Computed values

Within DD-RSH-CAM, La-site Mg in lanthanum disilicate (La2Si2O7) (P1) (Wyckoff position 1a (0.06, 0.53, 0.48)) (remark: further charges may be stable) is found to have a charge-state transition level (−1/+1) referenced to the VBM of 1.87 eV and a charge-state transition level (−1/+1) under the CBM of 5.99 eV.